Formula; Space group; Method; Remark; Result
PdO2; P-3m1; LDA+U; -; orientationally averaged effective hole mass (harmonic average) 2.967 mₑ
rhombohedral CrAlCl6; R-3, #148; PBEsol+U; -; "orientationally averaged effective hole mass (harmonic average) 0.930 mₑ; maximum local spin moment 3.258 μ_B"
tetragonal Ag2CdSiS4; I-42m, #121; r2SCAN; -; orientationally averaged effective hole mass (harmonic average) 0.973 mₑ
Be4CdZn3Se8; P3m1; r2SCAN; -; orientationally averaged effective hole mass (harmonic average) 0.583 mₑ
trigonal Mg2CdZn3S6; P3m1, #156; r2SCAN; doubtful; orientationally averaged effective hole mass (harmonic average) 0.661 mₑ
monoclinic SrCaZnTeO6; Cm, #8; HSE06; doubtful; orientationally averaged effective hole mass (harmonic average) 1.242 mₑ
rhombohedral CeOHI; R-3m, #166; rVV10; -; "orientationally averaged effective hole mass (harmonic average) 1.546 mₑ; Hill shear modulus 23.19 GPa; E_VRH 59.25 GPa; c11 130.2 GPa; c12 32.61 GPa"
rhombohedral KB2NbO6; R-3, #148; r2SCAN+D3(BJ); doubtful; orientationally averaged effective hole mass (harmonic average) 3.547 mₑ
trigonal NaLiPdF6; P312, #149; mBEEF; doubtful; orientationally averaged effective hole mass (harmonic average) 5.734 mₑ
tetragonal SrB2C2; I4/mcm, #140; PBEsol+D3; doubtful: the gap is so narrow that the bands may be inverted; orientationally averaged effective hole mass (harmonic average) 0.519 mₑ
monoclinic Bi8Te3S9; Pm, #6; rVV10; -; "orientationally averaged effective hole mass (harmonic average) 0.453 mₑ; ω_max(Γ) of the simulation cell 262.1 cm^-1"
cubic KSrHgAs; F-43m, #216; WC; -; orientationally averaged effective hole mass (harmonic average) 0.280 mₑ